Q: What does LC-ωPBE-D3(BJ)/SMD//B3LYP-D4 with no outer waters give for the aqueous conversion of [Ce(C2H4NO2)2(H2O)5]⁺ (tricapped trigonal prismatic, doublet, ligand bound by 2 amine N and 2 carboxyl O) to [Ce(C2H4NO2)2(H2O)4]⁺ (square antiprismatic, doublet, ligand bound by 2 amine N and 2 carboxyl O) (balanced by liquid water; ligand, in any protonation state: glycinate) (remark: not checked against measurements)?
A: The standard Gibbs energy change (ΔG°, 25 °C) is -13.2 kJ/mol.

Q: What does PBE0-D3(BJ)/SMD//B3LYP-D4 with no outer waters give for the aqueous conversion of [CeF3(H2O)3] (distorted octahedral, doublet) to [CeF3(H2O)4] (pentagonal bipyramidal, doublet) (balanced by liquid water) (remark: not checked against measurements)?
A: The standard Gibbs energy change (ΔG°, 25 °C) is 8.4 kJ/mol.

Task: estimate the ωB97M-V/SMD//B3LYP-D4 with no outer waters result for the reaction [Sc(OH)3(H2O)3] (distorted octahedral, S = 0) → [Sc(OH)3(H2O)2] (trigonal bipyramidal, S = 0) in water (balanced by liquid water) (remark: not checked against measurements).
Answer: standard Gibbs energy change (ΔG°, 25 °C) 12.7 kJ/mol

Q: What does LC-ωPBE-D3(BJ)/SMD//B3LYP-D4 with no outer waters give for the aqueous conversion of [In(C2H4N4)(OH)(H2O)4]²⁺ (octahedral, singlet, ligand bound by 1 ring N, protonated at ring N) to [In(C2H4N4)(OH)(H2O)5]²⁺ (pentagonal bipyramidal, singlet, ligand bound by 1 ring N, protonated at ring N) (balanced by liquid water; ligand, in any protonation state: 3-amino-1,2,4-triazole) (remark: not checked against measurements)?
A: The standard Gibbs energy change (ΔG°, 25 °C) is 34.1 kJ/mol.